the Ta atom at the [1-210]-axis symmetric tilt grain boundary on the (10-11) plane of hcp Ru (solute coverage of one atom per 0.66 nm²) was studied in r²SCAN (remark: this method missed its lab check), where its min E_seg vs. substitutional solute in bulk Ru (E_seg < 0: segregation favored) equals -0.37 eV.